Computed values

Formula  Symmetry  Functional  Result
Y2LaF3At6  Cm, #8  rVV10  direction-averaged hole mass m_h (harmonic mean) 0.454 m0; VRH shear modulus G 13.62 GPa; Hill Young's modulus E_H 35.57 GPa; largest normal-mode wavenumber at the simulation cell's Brillouin-zone center 263.0 cm-1; formation energy referenced to the R3m phases of LaFAt2 and YFAt2 4.429 meV/atom; ν_VRH 0.305
GaMg3C  Pm-3m, #221  SevenNet-l3i5 (machine-learned potential)  mean atomic volume 17 Å^3/atom